First-principles data

Crystal, Space group, Method, Result
NbRaCsS4, "P21/m, #11", r²SCAN+rVV10, average Bader volume of Cs 39.0 Å³; average Bader volume of Ra 30.9 Å³; average Bader volume of Nb 14.1 Å³; average Bader volume of S 35.7 Å³
In2Pd2Sr, "I4/mmm, #139", r2SCAN, volume-normalized absorption cross section of a small nanosphere in water (400–700 nm) 37 μm²/μm³; volume-normalized absorption cross section of a small nanosphere in water (700–1350 nm) 3.7 μm²/μm³